Calculated properties

[HSE06] trigonal MgZn2F6(10-10) slab (space group P-31m, No. 162), slab thickness = 13.3 Å: mean nearest-neighbour (NN) spacing = 1.986 Å, film thickness (nucleus to nucleus) = 11.94 Å, minimum atomic pair distance r_min = 1.884 Å
[HSEsol] orthorhombic Y6In5Ga(100) slab (space group Cmmm, No. 65), slab thickness = 7.8 Å (remark: doubtful: it includes the strain energy of another functional's geometry): surface energy per unit area = 1.08 J m⁻²